Computed values

Calculations on K2ZnGe2O6 (C222_1) with DFT (r2SCAN) yield a formation enthalpy of -1.91 eV atom⁻¹. Calculations on Na2CaSnS4 (I-4) with DFT (r2SCAN) yield a formation enthalpy of -1.28 eV atom⁻¹. Calculations on Mn16Cr7RhO32 (P-1) with hybrid DFT (HSE06) yield a formation enthalpy of -2.07 eV atom⁻¹. Calculations on ErV3O9 (C2/c) with DFT (r2SCAN) yield a formation enthalpy of -2.83 eV atom⁻¹. With r2SCAN+D4, we obtain for Nb2PtSe7 (C2/m) a formation enthalpy of -0.74 eV atom⁻¹. Calculations on NaLaPdO3 (C2/m) with DFT (r2SCAN) yield a formation enthalpy of -2.15 eV atom⁻¹. Calculations on Ba2Ti11O24 (P1) with DFT (r2SCAN) yield a formation enthalpy of -3.34 eV atom⁻¹. With hybrid DFT (HSE06), we obtain for Ta3O6N (Cm) a formation enthalpy of -2.67 eV atom⁻¹. With DFT (r2SCAN), we obtain for Sc5BSe4 (C2/m) a formation enthalpy of -1.64 eV atom⁻¹. Calculations on CaAuBi (F-43m) with r2SCAN+rVV10 yield a formation enthalpy of -0.79 eV atom⁻¹. Calculations on La5C2I9 (P-1) with r2SCAN+rVV10 yield a formation enthalpy of -1.54 eV atom⁻¹. Calculations on Aurivillius-phase SrBi2Nb2O9 (Cmc2_1) with hybrid DFT (HSE06) yield a formation enthalpy of -2.32 eV atom⁻¹. With DFT (r2SCAN), we obtain for Hf4AlSi (P4/mcc) a formation enthalpy of -0.55 eV atom⁻¹. With DFT (r2SCAN), we obtain for SmZn2Al2 (I4/mmm) a formation enthalpy of -0.50 eV atom⁻¹. Calculations on InSb2Se4 (R-3m) with r2SCAN+rVV10 yield a formation enthalpy of -0.33 eV atom⁻¹. With hybrid DFT (HSE06), we obtain for Pb2OF2 (P4_2/nmc) a formation enthalpy of -1.87 eV atom⁻¹.